Simulation summary

| crystal | space group | system | method | remark | result |
|---|---|---|---|---|---|
| Al3ZnIn2 | P4/mmm | - | HSE | - | V/N 19.7 Å^3/atom |
| pyrite-type MgSe2 | - | - | r2SCAN+rVV10 | - | calculated energy gap 2.05 eV |
| TaRh2Ni | P4/mmm | - | OFR2 | doubtful: it includes the strain energy of another functional's geometry | E_f -0.52 eV atom⁻¹ |
| SrLa | P-3m1 | - | r²SCAN | - | ρ × λ parallel to the c axis 39.87 10⁻¹⁶ Ω m² |
| Pd3O8 | R-3 | - | PBEsol+DMFT | - | long-time d-shell moment in the paramagnet (maximum over sites) 0.309 Bohr magnetons; maximum equal-time d-shell moment 1.176 Bohr magnetons; m*/m_band 1.628 |
| K2HfI6 | R-3 | - | GGA-PBEsol | doubtful | effective mass of electrons 1.21 m0 |
| AuBiS2 | R-3m | +1.5% biaxial strain in the (0001) plane | r²SCAN | - | V/N 29.2 Å^3/atom |
| HfZr3Pd8 | Immm | - | PET-MAD-S 1.6 (machine-learned potential) | - | transverse elastic wave velocity in the polycrystal 1.638 km/s; θ_D^el 214.7 K |
| CuAu-ordered CuAlSe2 | - | -0.8% uniaxial strain along [110] | HSE06+D3 | without LO-TO splitting | highest phonon wavenumber at q = 0 (without LO–TO splitting) 385 cm⁻¹ |
| LaZnSn2Si | I4mm | - | GGA-PBEsol | without LO-TO splitting | highest phonon wavenumber at q = 0 (without LO–TO splitting) 313 cm⁻¹ |
| Zr2AlN | C2/m | - | r2SCAN+D3(BJ)-ATM+SOC | - | near-Fermi-level density of states (DOS, window half-width ≈ 0.4 eV) 0.355 states/eV per atom |
| PtPbBiO6 | P312 | +2.4% biaxial strain in the (0001) plane | GGA-PBEsol | - | near-Fermi-level density of states (DOS, window half-width ≈ 0.2 eV) 0.395 states/eV per atom; energy difference ΔE with respect to the unstrained lattice 10.21 meV per atom; ⟨σ_∥⟩ (tension positive) 4.832 GPa |